First-principles data

Q: What does ωB97X-D3(BJ) give for the gas-phase protolysis Ta((CH3)3CN)(N(CH3)2)3 + HCl → Ta((CH3)3CN)(N(CH3)2)2Cl + HN(CH3)2?
A: The d(Ta–Cl) of the new bond in the first product is 2.35 Å, the Ta–Cl Mayer bond order in the first product (new bond) is 1.00, the q_Hirshfeld(Ta) in product 1 is 0.64 e, the H-N bond length in the second product (bond formed by the reaction) is 1.01 Å and the Mayer bond index for the H-N bond formed in the second product is 0.98.